Calculated properties

At the optB88-vdW//rev-vdW-DF2 level, the reaction AlH3(N(CH3)3)* → AlH3* + N(CH3)3* on Ir(111) precovered with 1.9 hfac per nm² (1.61 nm² cell, hfac: hexafluoroacetylacetonate) (remark: the same calculation in rev-vdW-DF2 missed its lab check on clean surfaces' barriers; it may split as it lands; the barrier may be too high, as the path starts above the reactants' lowest state; only an estimate, as no saddle converged; further bonds break past the saddle) shows a transition-state energy relative to the adsorbed reactant of 2.32 eV.
According to rev-vdW-DF2, the reaction Ta(N(CH$_{3}$)$_{2}$)5(NH$_{3}$)* = Ta(N(CH$_{3}$)$_{2}$)4(NH$_{3}$)* + N(CH$_{3}$)$_{2}$* on the ε-TaN(10-11) surface terminated by N (remark: this method missed its lab check) has a transition-state energy relative to the adsorbed reactant of 0.00 eV.
At the ωB97M-V/C-PCM//B3LYP-D4 with no outer waters level, the ligand substitution reaction [Bi(C$_{2}$H$_{3}$N$_{3}$)(H$_{2}$O)$_{7}$]³⁺ + C$_{2}$H$_{3}$N$_{3}$ → [Bi(C$_{2}$H$_{3}$N$_{3}$)$_{2}$(H$_{2}$O)$_{6}$]³⁺ + H$_{2}$O in water (ligand, in any protonation state: 1,2,4-triazole) (remark: the same calculation in ωB97M-V/SMD missed its lab check) shows a common logarithm of the equilibrium binding constant at 25 °C of 4.4.
According to HSE06, a regular As-As bond with added O near the interface of Al$_{2}$O$_{3}$ on As-terminated In$_{0.5}$Ga$_{0.5}$As(001) (1.2 Å into the In0.5Ga0.5As from interface 1, the upper As-terminated (001) face of In0.5Ga0.5As against Al2O3) (remark: one site in one model; the passivant doesn't stay bonded at the defect; the defect moves or rebonds away from this site; not checked against measurements) has a ΔE(passivation) with O$_{2}$ molecules as the source or sink of atoms, for ε$_{F}$ at midgap in In$_{0.5}$Ga$_{0.5}$As (negative values exothermic) of -2.40 eV and a passivation reaction energy (negative if exothermic) from H2O, releasing H2 (Fermi level at mid-gap of In0.5Ga0.5As) of 0.22 eV.
According to LAK on r2SCAN geometries, an O atom (bonded to 2 Ga and 1 Zn at 1.82 to 1.99 Å) (the lower in coupling of 2 such) in amorphous GaZnO_x (Ga/Zn = 2/1) (defect-free, quenched sample 6) (remark: such values missed their lab check; a learned potential made the glass; the sign means little, as η is near 1) has a ¹⁷O quadrupole coupling C_Q (eQV_zz/h) of 4.92 MHz.
According to r2SCAN, a Ge dangling bond (backed by two O and one Ge) with B in place of the Ge near the interface of GeO2 on Ge(001) (model 2) (1.2 Å into the amorphous GeO2 from interface 1) (remark: one site in one model; one charge is only metastable; a nearby site is lower; a lower state of another sort isn't counted; the same calculation in HSE06 missed its lab check) has an ε(+2/+1) − E$_{VBM}$, Ge of -0.53 eV, an ε(+2/0) − E$_{VBM}$, Ge of -0.90 eV and an ε(+1/0) − E$_{VBM}$, Ge of -1.28 eV.
At the RPBE//rev-vdW-DF2 level, the reaction chd* → cyclo[CH2CHCHCHCHCH]* + H* on Rh(111) precovered with 1.9 (MeCp) per nm² (1.57 nm² cell, chd: 1,3-cyclohexadiene) (remark: any barrier to entering the layer is left out; the saddle is mainly another motion than the bond's breaking) shows a transition-state energy referenced to the vapour-phase reactant of 0.34 eV.
According to r2SCAN, MgZnO$_{2}$:Sb (space group Pmc2₁) with Sb substituting 6.25% of Zn, [Sb_Zn] = 1.3×10²¹ cm⁻³ (ordered alloy, periodic array of neutral dopants, at the undoped r2SCAN lattice, site symmetry m, no spin-orbit coupling) (remark: the same calculation in HSE06 missed its lab check; another form is close in energy, and other methods may prefer it) has a theoretical Δ(E$_{C}$ − E$_{V}$) on doping for the host-like band edges of 0.363 eV.
According to r2SCAN+rVV10, a Si atom (bonded to 4 O, and to Si of the surface) of intact adsorbed Si(OEt)4 on clean C54 TiSi$_{2}$(001) surface (coverage 0.64 per nm²) (remark: the thin slab distorts; the surface is metastable, as it has a lower form) has a d$_{min}$(Si–O) of 1.66 Å, a largest bond length d(Si–O) of 1.90 Å, an adsorbate–surface Si–Si bond length of 2.44 Å and a height above the topmost non-hydrogen atom of the adsorbate-free surface of 2.3 Å.
At the DLPNO-CCSD(T)/CBS//B3LYP-D4 plus ωB97M-V/SMD solvation level, the breaking of the Si-N bond by OH⁻(aq) in SiN_x modeled as the cluster SiF$_{3}$-N(SiH$_{3}$)$_{2}$ (1 further explicit water, etchant at 1 mol/L, associative path) (remark: this method missed its lab check; with so few waters the separated reactants lie too high, so the etchant seems too reactive) shows a Gibbs free energy of association of the separated reactants into the reactant complex at 25 °C of 30.6 kJ/mol, a ΔG(separated reactants → intermediate adduct) at 25 °C of -103.9 kJ/mol, a Gibbs energy change from the separated reactants to transition state 2 (Si–N bond scission accompanied by 2 hydrogen transfers) at 25 °C of -6.7 kJ/mol and a G(product complex) − G(separated reactants) at 25 °C of -121.2 kJ/mol.
According to HSE06, a substitutional erbium impurity at the yttrium site in monoclinic YAl$_{3}$N$_{4}$ in #8 (an ordered alloy, with the pure elements as reservoirs) (remark: a hybrid suits this metal reservoir poorly; the guest's 4f shell is frozen; not checked against measurements) has a formation energy (E$_{F}$ = E$_{g}$/2) of -0.04 eV, a most stable charge state with the Fermi level at midgap of 0.00 e, a formation energy in the +1 charge state with the Fermi level at the valence band maximum of -0.48 eV and a formation energy in the 0 charge state with the Fermi level at the valence band maximum of -0.04 eV.
According to r2SCAN, interstitial Zr in amorphous Ti$_{42}$Si$_{8}$N$_{50}$ (relaxed from the largest voids, mean over sites) (remark: not checked against measurements; a learned potential made the glass) has a dissolution energy relative to bulk Zr of -1.61 eV.
According to DD-PBE0 on HSE06 geometries, the complex formed by a substitutional magnesium impurity at the zinc site and a substitutional tungsten impurity at the indium site in monoclinic InGaZnO$_{4}$ in #10 (Ga and Zn ordered in rows, charge +1, spin 1, on the In site with 6 O at a mean 2.19 Å, about C1 symmetry, nucleus: W with 6 O at 2.02 to 2.12 Å, part of the defect and with the most spin) (remark: transition-metal guests' couplings missed their lab check; sensitive to the k-mesh; much of the isotropic part may be the PAW potential's error; the PAW potential made test molecules' isotropic parts too large; rough, as it's sensitive to the k-mesh; the orbital term is left out, and may be large; the isotropic part lacks core polarization) has a tungsten-183 isotropic HFCC of -138 MHz.
According to r2SCAN+rVV10, the reaction Hf* + 4 F* + 4 Hhfac(g) → Hf vacancy + Hf(hfac)4(g) + 4 HF(g) at a top Hf atom (originally bonded to 6 F) on (-111) HfF$_{4}$ surface (1.78 nm² cell) (remark: this method missed its lab check on which materials etch) has a ΔE$_{overall}$ per atom removed of 2.23 eV.
At the r2SCAN on HSE06 geometries level, Zn on Al's site next to a vacancy of N in wurtzite AlN in P63mc (charge -1, spin 1/2, about Cs symmetry, nucleus: Al with 3 N at 1.88 to 1.91 Å, with the most spin) (remark: the isotropic part lacks core polarization) shows an isotropic hyperfine parameter a for ²⁷Al of 299 MHz and a ²⁷Al anisotropic hyperfine constant b (A∥ = a + 2b) of 18.5 MHz.
According to r2SCAN with HSE06 band edges, interstitial As in Zn4SeS3 in P-43m (an ordered alloy, with the pure elements as reservoirs) (remark: a lower state may be missing; not checked against measurements) has a formation energy (E$_{F}$ = E$_{g}$/2) of 3.72 eV and a most stable charge state with the Fermi level at midgap of 0.00 e.